Simulation summary

B3LYP-D4/C-PCM predicts that the second intermediate in the aqueous cleavage of the Si-N bond of Si(NH2)(OH)2-NHSiH3 (a cluster model of silicon nitride) by HF with HCl (3 further explicit waters, etchant at 1 mol/L, its parts already together, associative path; at this point: adduct) has a Si–N(leaving group) distance of 1.955 Å, an interatomic distance between Si and F in the new bond of 1.648 Å and an angle between the newly formed bond and the leaving-group bond of 86 deg. B3LYP-D4/C-PCM predicts that the second intermediate of Si–N bond scission in SiF3–N(CH3)SiH3 (SiCN cluster model) by aqueous HF together with H3O⁺ (3 further explicit waters, etchant at 1 mol/L, its parts already together, associative path; at this point: adduct) has a Si–N(leaving group) distance of 1.932 Å. B3LYP-D4/C-PCM gives the first transition state in the aqueous cleavage of the Si-N bond of Si(OH)3-NHSi(NH2)3 (a cluster model of silicon nitride) by water (helped by H3PO4) (3 further explicit waters, etchant at 1 mol/L, associative path; at this point: Si-O forms) a Si–N(leaving group) distance of 1.726 Å, a magnitude of the imaginary vibrational frequency of 122 cm^-1, a Si-O distance (forming bond) of 2.307 Å and an angle of the bond being formed to the leaving-group bond of 80 deg. B3LYP-D4/C-PCM predicts that the third transition state in the aqueous cleavage of the Si-N bond of Si(NH2)(OH)2-N(SiH3)2 (a cluster model of silicon nitride) by OH⁻ with N(CH3)4⁺ (3 further explicit waters, etchant at 1 mol/L, its parts already together, associative path; at this point: H transfer) has a Si–N(leaving group) distance of 1.851 Å and a magnitude of the imaginary vibrational frequency of 684 cm^-1. B3LYP-D4/C-PCM predicts that the second transition structure in the reaction where HF cleaves the Si–N bond of Si(NH2)2(OH)–NHSiH3 (a molecular model of silicon nitride) in water (4 further explicit waters, etchant at 1 mol/L, associative path; at this point: H transfer) has a Si–N(leaving group) distance of 1.888 Å and a magnitude of the imaginary vibrational frequency of 918 cm^-1. B3LYP-D4/C-PCM gives the sixth transition state in the aqueous cleavage of the Si-N bond of Si(NH2)2(OH)-NHSiH3 (a cluster model of silicon nitride) by acid hydrolysis with H3O⁺ (4 further explicit waters, etchant at 1 mol/L, associative path; at this point: Si-N breaks) a Si–N(leaving group) distance of 2.940 Å and a magnitude of the imaginary vibrational frequency of 64 cm^-1. B3LYP-D4/C-PCM gives the second transition state in the aqueous cleavage of the Si-N bond of Si(OH)3-N(CH3)SiH3 (a cluster model of SiCN) by water (3 further explicit waters, in pure water, associative path; at this point: Si-N breaks and 3 H transfers) a Si–N(leaving group) distance of 2.413 Å and a magnitude of the imaginary vibrational frequency of 176 cm^-1. B3LYP-D4/C-PCM gives the second intermediate in the aqueous cleavage of the Si-N bond of Si(NH2)F2-NHSiH3 (a cluster model of silicon nitride) by H2F3⁻ (3 further explicit waters, etchant at 1 mol/L, associative path; at this point: adduct) a Si–N(leaving group) distance of 1.708 Å. B3LYP-D4/C-PCM predicts that the second transition state in the aqueous cleavage of the Si-N bond of Si(OH)3-NHSi(OH)3 (a cluster model of silicon nitride) by F⁻ with NH4⁺ (3 further explicit waters, etchant at 1 mol/L, its parts already together, associative path; at this point: H transfer) has a Si–N(leaving group) distance of 1.890 Å and a magnitude of the imaginary vibrational frequency of 1110 cm^-1. B3LYP-D4/C-PCM predicts that the first transition state in the aqueous cleavage of the Si-N bond of Si(OPO(OH)2)(OH)2-NHSiH3 (a cluster model of nitride in phosphoric acid) by HF2⁻ with NH4⁺ (3 further explicit waters, etchant at 1 mol/L, its parts already together, associative path; at this point: Si-F forms and H transfer) has a Si–N(leaving group) distance of 1.855 Å, a magnitude of the imaginary vibrational frequency of 160 cm^-1, a Si-F distance (forming bond) of 2.392 Å and an angle of the bond being formed to the leaving-group bond of 173 deg. B3LYP-D4/C-PCM gives the third transition state in the aqueous cleavage of the Si-N bond of Si(NH2)F2-N(SiH3)2 (a cluster model of silicon nitride) by H3PO4 with H3O⁺ (3 further explicit waters, etchant at 1 mol/L, its parts already together, associative path; at this point: H transfer) a Si–N(leaving group) distance of 1.865 Å and a magnitude of the imaginary vibrational frequency of 995 cm^-1. B3LYP-D4/C-PCM predicts that the fourth transition state in the aqueous cleavage of the Si-N bond of Si(CH3)(NH2)2-NHSiH3 (a cluster model of SiCN) by F⁻ with NH4⁺ (3 further explicit waters, etchant at 1 mol/L, its parts already together, associative path; at this point: Si-N breaks) has a Si–N(leaving group) distance of 2.505 Å and a magnitude of the imaginary vibrational frequency of 98 cm^-1. B3LYP-D4/C-PCM predicts that the first intermediate in the aqueous cleavage of the Si-N bond of Si(NHSiH3)2(NH2)-NH2 (a cluster model of silicon nitride) by OH⁻ with N(CH3)4⁺ (3 further explicit waters, etchant at 1 mol/L, its parts already together, associative path; at this point: adduct) has a Si–N(leaving group) distance of 1.860 Å, an interatomic distance between Si and O in the new bond of 1.852 Å and an angle between the newly formed bond and the leaving-group bond of 177 deg. B3LYP-D4/C-PCM predicts that the first intermediate in the wet etching of silicon nitride by HF2⁻(aq), modeled as Si-N bond breaking in the SiF3-NHSiH3 cluster (4 further explicit waters, etchant at 1 mol/L, associative path; at this point: adduct) has a Si–N(leaving group) distance of 1.730 Å. B3LYP-D4/C-PCM gives the second intermediate in the aqueous cleavage of the Si-N bond of SiF3-N(CH3)SiH3 (a cluster model of SiCN) by F⁻ (3 further explicit waters, etchant at 1 mol/L, associative path; at this point: adduct) a Si–N(leaving group) distance of 1.790 Å, an interatomic distance between Si and O in the new bond of 1.992 Å and an angle between the newly formed bond and the leaving-group bond of 89 deg. ωB97X-D3(BJ) predicts that the transition state of the gas-phase addition MoO2Cl2 + SiH3N(CH3)2 → MoO(N(CH3)2)(SiH3O)Cl2 (singlet path) has a breaking Si–N bond length of 2.00 Å, a Si-N Mayer bond order (breaking bond) of 0.57, a Mo-N distance (forming bond) of 2.15 Å, a Mayer bond index for the forming Mo-N bond of 0.63, a Si-O distance (forming bond) of 1.83 Å and a Mayer bond index for the forming Si-O bond of 0.66.